DFT results

Calculations on WZnMgCaO6 (space group #146) with DFT (r2SCAN) (remark: doubtful) yield an electron effective mass m* of 2.22 m_e.

With hybrid DFT (HSE06), we obtain for BaCsN3O6 (space group #146) (remark: doubtful) an electron effective mass m* of 7.97 m_e.

Calculations on CuYSe2 (space group #10) with DFT-PBEsol yield an electron effective mass m* of 0.26 m_e.

Calculations on Zn2TeSe (space group #8) with DFT (r2SCAN) yield an electron effective mass m* of 0.19 m_e.